Calculated properties

r2SCAN gives CoPd [R-3m] a Pd NQCC (absolute value) of 68.7 MHz and a maximum palladium nuclear quadrupole resonance (NQR) frequency of 20.6 MHz. r²SCAN+rVV10 predicts that Rb₂TiSeS₂ [Cmcm] has a S NQCC (absolute value) of 3.25 MHz and a maximum sulfur nuclear quadrupole resonance (NQR) frequency of 1.81 MHz. r²SCAN+rVV10 predicts that AlNS₂Cl₄ [Pnma] has a N NQCC (absolute value) of 0.159 MHz and a maximum nitrogen nuclear quadrupole resonance (NQR) frequency of 0.142 MHz. r2SCAN predicts that BiTiSbO6 [P-31c] has a Ti NQCC (absolute value) of 10.6 MHz, a maximum titanium nuclear quadrupole resonance (NQR) frequency of 2.27 MHz, a principal EFG component V_zz at the Sb site of 3.18 ×10²¹ V/m², a η_Q(Sb) of 0.00, a Sb NQCC (absolute value) of 41.8 MHz and a maximum antimony nuclear quadrupole resonance (NQR) frequency of 12.5 MHz.